| Crystal | Space group | Case | Theory | E_strain [meV atom⁻¹] | Tension-positive uniaxial stress [GPa] |
|---|---|---|---|---|---|
| Ag₂SiS₃ | Cc, monoclinic | uniaxially strained by -2% along [010] | r2SCAN | 1.543 | -1.117 |